Task: estimate the r2SCAN result for PbZnRuLa2 in Pmc21.
Answer: net magnetic moment μ 0.00 μB per atom

Q: What does r2SCAN give for DyCo4B4 in P42/nmc (remark: 4f moments left out; the magnetic order is undecided)?
A: The net magnetic moment μ is 0.00 μB per atom.

Q: What does r2SCAN give for YbPtSi in Pnma?
A: The net magnetic moment μ is 0.00 μB per atom.

Task: estimate the PBEsol result for GaAs: the GaAs(110) surface with 1 O, 1 S and 2 H added, structure cdd21f.
Answer: total energy change from the initial state -1.75 eV

Task: estimate the LDA result for YAlB2O6 in R-3.
Answer: E_form -3.26 eV atom⁻¹

Task: estimate the r2SCAN result for AlGaPt in F-43m.
Answer: net magnetic moment μ 0.00 μB per atom

Q: What does PBEsol give for In2BaTe4 in Cccm (compare: elements)?
A: The volume calculated with the PBEsol functional is 36.59 Å³ per atom and the PBEsol formation energy is -0.755 eV atom⁻¹.

Q: What does HSE06 give for MgLi2Cl4 in Imma?
A: The calculated min. direct gap is 6.92 eV.